tantalum disilicide in P6222, Mg_i / r2SCAN meta-GGA (remark: not checked against measurements; it pushes an atom of Si off its site) / heat of solution of Mg from bulk magnesium 5.23 eV
rhodium in Fm-3m, Cu_Rh / optB86b-vdW on r2SCAN geometries (remark: not checked against measurements) / heat of solution of Cu from bulk copper 0.36 eV
single interstitial Cu atom in a-WO3, charge state +1, EF at midgap, averaged over the lowest-energy site of each cell / r2SCAN meta-GGA (remark: not checked against measurements; a learned potential made the glass; the glass settled further in some cells) / formation energy with μ_Cu = E(bulk Cu) -1.42 eV / insertion energy relative to an isolated Cu atom -5.32 eV
zirconium nitride in Fm-3m, Zn_N / RPBE on r2SCAN geometries (remark: not checked against measurements) / dissolution energy of Zn with bulk Zn and N2 as reference states 5.93 eV
ditantalum nitride in P-31m, Ni_Ta, rich limits from the elemental reference phases or the onset of spontaneous vacancy formation, neglecting secondary compound phases / RPBE on r2SCAN geometries (remark: not checked against measurements) / Ni impurity formation energy in the Ta-rich limit, referenced to bulk Ni 2.01 eV / Ni impurity formation energy in the N-rich limit, referenced to bulk Ni 0.83 eV
cobalt disilicide in Fm-3m, Ru_Co / RPBE on r2SCAN geometries (remark: not checked against measurements) / dissolution energy of Ru with elemental bulk Ru and Co as reference states 0.75 eV
extra Cu atom in amorphous SiO2 with one OH group per six Si, charge state -1, EF at midgap, averaged over the lowest-energy site of each cell / HSE06 on r2SCAN geometries (remark: not checked against measurements; the glass is a bond-switching model) / insertion energy relative to an isolated Cu atom 0.44 eV
single added Li atom in borophosphosilicate glass of composition B:P:Si = 3:2:14, charge state +1, EF at midgap, averaged over the lowest-energy site of each cell / HSE06 on r2SCAN geometries (remark: not checked against measurements; the glass is a bond-switching model) / insertion energy relative to an isolated Li atom -4.27 eV
organosilica glass (SiCOH) with equimolar CH3 and Si (model composition Si22C22O33H66), one H2O molecule, most stable site in a single supercell, center 1.33 Å from the nearest unperturbed host atom, shortest guest–host distance d(H–O) = 1.87 Å / PBE0-D3(BJ) on r2SCAN+rVV10 geometries (remark: not checked against measurements; the glass is a bond-switching model) / binding energy of the dissolved species in the host (free gas as zero, negative if bound) -0.54 eV
ruthenium aluminide in Pm-3m, Ni_Ru / RPBE on r2SCAN geometries (remark: not checked against measurements) / dissolution energy of Ni with elemental bulk Ni and Ru as reference states -0.29 eV
titanium disilicide in Fddd, P_i, minimum-energy configuration, P uptake from P2 gas / PBEsol on rescaled r2SCAN geometries (remark: not checked against measurements; a lower, broken-up form of the interstitial isn't counted) / heat of solution without zero-point correction 1.10 eV / energy of solution corrected for zero-point vibrations using r2SCAN frequencies 1.13 eV
titanium tantalum nitride (TiTaN2) in I41/amd, Mo_i, alloy with an ordered atomic arrangement / RPBE on r2SCAN geometries (remark: not checked against measurements) / heat of solution of Mo from bulk molybdenum 8.14 eV
interstitial Sb atom in fluorinated silicate glass (SiOF) containing 7% F, q = 0, average of the lowest-energy sites of the cells / HSE06 on r2SCAN geometries (remark: not checked against measurements; the glass is a bond-switching model) / insertion energy relative to an isolated Sb atom 0.41 eV
rhodium aluminide in Pm-3m, F_i, most stable position, F coordination: 2 Al, F source: F2(g) / PBEsol on rescaled r2SCAN geometries (remark: not checked against measurements) / heat of solution without zero-point correction 1.07 eV / energy of solution corrected for zero-point vibrations using r2SCAN frequencies 1.10 eV
titanium aluminide in P4/mmm, V_Ti–O complex, O coordinated by 2 Al and 3 Ti, vacancy formation energy included, O from H2O releasing H2, removed Ti referenced to elemental Ti / RPBE on rescaled r2SCAN geometries (remark: not checked against measurements; run without spin, though r2SCAN would give the crystal moments) / heat of solution without zero-point correction 0.69 eV / energy of solution corrected for zero-point vibrations using r2SCAN frequencies 0.47 eV
molybdenum mononitride in Pnma, Ni_Mo / optB86b-vdW on r2SCAN geometries (remark: not checked against measurements; the perfect host can distort, which makes this less sure) / dissolution energy of Ni with elemental bulk Ni and Mo as reference states 1.90 eV
single interstitial Zn atom in a-Al2SiO5, charge state +1, EF at midgap, averaged over the lowest-energy site of each cell / HSE06 on r2SCAN geometries (remark: not checked against measurements; a learned potential made the glass) / insertion energy relative to an isolated Zn atom 0.12 eV
amorphous SiOCN with 11% H (modelled as Si40O40N18C10H14), one Cl2 molecule, at one cell's lowest site, centred 3.25 Å from the nearest atom of the undisturbed glass, closest contact Cl to H 2.90 Å / r2SCAN on r2SCAN+rVV10 geometries (remark: not checked against measurements; the glass is a bond-switching model; for the intact gas, which may also react with the glass) / binding energy of the dissolved species in the host (free gas as zero, negative if bound) -0.15 eV
amorphous SiO2 with one OH group per six Si atoms (Si36O75H6 model), one Xe atom, most stable site in a single supercell, center 3.43 Å from the nearest unperturbed host atom, shortest guest–host distance d(Xe–O) = 3.50 Å / r2SCAN+rVV10 (remark: not checked against measurements; the glass is a bond-switching model) / binding energy of the dissolved species in the host (free gas as zero, negative if bound) -0.43 eV / change in zero-point energy on dissolution 0.01 eV
phosphosilicate glass with one P to eight Si (modelled as Si32P4O74), one HF molecule, at one cell's lowest site, centred 2.61 Å from the nearest atom of the undisturbed glass, closest contact H to O 1.53 Å / PBE0-D3(BJ) on r2SCAN+rVV10 geometries (remark: not checked against measurements; the glass is a bond-switching model) / binding energy of the dissolved species in the host (free gas as zero, negative if bound) -0.61 eV
low-k organosilicate glass (SiCOH) with a 2:3 CH3:Si ratio (Si27C18O45H54 supercell), one HCl molecule, most stable site in a single supercell, center 3.13 Å from the nearest unperturbed host atom, shortest guest–host distance d(H–O) = 1.93 Å / PBE0-D3(BJ) on r2SCAN+rVV10 geometries (remark: not checked against measurements; the glass is a bond-switching model) / binding energy of the dissolved species in the host (free gas as zero, negative if bound) -0.42 eV
amorphous SiO2, one He atom, at one cell's lowest site, centred 3.05 Å from the nearest atom of the undisturbed glass, closest contact He to O 3.05 Å / PBE0-D3(BJ) on r2SCAN+rVV10 geometries (remark: not checked against measurements; a learned potential made the glass) / binding energy of the dissolved species in the host (free gas as zero, negative if bound) -0.06 eV
CH2-bridged OSG (SiCOH) with CH2 at 25% of the bridging sites (modeled as Si32C16O48H32), one Xe atom, most stable site in a single supercell, center 3.44 Å from the nearest unperturbed host atom, shortest guest–host distance d(Xe–H) = 3.46 Å / r2SCAN on r2SCAN+rVV10 geometries (remark: not checked against measurements; the glass is a bond-switching model) / binding energy of the dissolved species in the host (free gas as zero, negative if bound) -0.10 eV
nickel monosilicide in Pnma, V_Ni–N complex, N coordination: 3 Si + 1 Ni, incl. E_f of the Ni vacancy, μ_N from N2(g), μ_Ni from elemental Ni / RPBE on rescaled r2SCAN geometries (remark: not checked against measurements) / heat of solution without zero-point correction 2.35 eV / energy of solution corrected for zero-point vibrations using r2SCAN frequencies 2.39 eV
HfN in Fm-3m, interstitial Mn / RPBE on r2SCAN geometries (remark: not checked against measurements) / heat of solution of Mn from bulk manganese 7.16 eV
tantalum nitride (Ta4N3) in I4/mmm, W_Ta, chemically ordered alloy, energetically preferred inequivalent site / r2SCAN meta-GGA (remark: not checked against measurements) / dissolution energy of W with elemental bulk W and Ta as reference states 1.50 eV
single Mg interstitial in low-density amorphous SiO2, charge state +2, EF at midgap, averaged over the lowest-energy site of each cell / PBEsol on r2SCAN geometries (remark: not checked against measurements; the glass is a bond-switching model) / formation energy with μ_Mg = E(bulk Mg) 0.29 eV / insertion energy relative to an isolated Mg atom -1.42 eV
interstitial Ru in borosilicate glass at 4 B : 15 Si, charge state +3, EF at midgap, averaged over the lowest-energy site of each cell / HSE06 on r2SCAN geometries (remark: not checked against measurements; the glass is a bond-switching model) / insertion energy relative to an isolated Ru atom 4.48 eV
an extra Ga atom in organosilicate glass (SiCOH) with CH2 as a quarter of its bridges, charge +2, Fermi level at mid-gap, mean over cells' lowest sites / HSE06 on r2SCAN geometries (remark: not checked against measurements; the glass is a bond-switching model) / insertion energy relative to an isolated Ga atom 2.27 eV
platinum dialuminide in Fm-3m, V_Al–O complex, 3-fold Al-coordinated O, one Pt transferred from the Pt to the Al sublattice, relative to the defect-free host, O supplied by H2O with H2 as by-product, Al at its elemental chemical potential / RPBE on rescaled r2SCAN geometries (remark: not checked against measurements) / heat of solution without zero-point correction 2.37 eV / energy of solution corrected for zero-point vibrations using r2SCAN frequencies 2.15 eV
single interstitial Li atom in a-Al2SiO5, charge state +1, EF at midgap, averaged over the lowest-energy site of each cell / r2SCAN meta-GGA (remark: not checked against measurements; a learned potential made the glass) / formation energy with μ_Li = E(bulk Li) -2.52 eV / insertion energy relative to an isolated Li atom -4.10 eV
Al3Sc in Pm-3m, La on Al's site / PBEsol on r2SCAN geometries (remark: not checked against measurements) / dissolution energy of La with elemental bulk La and Al as reference states 2.86 eV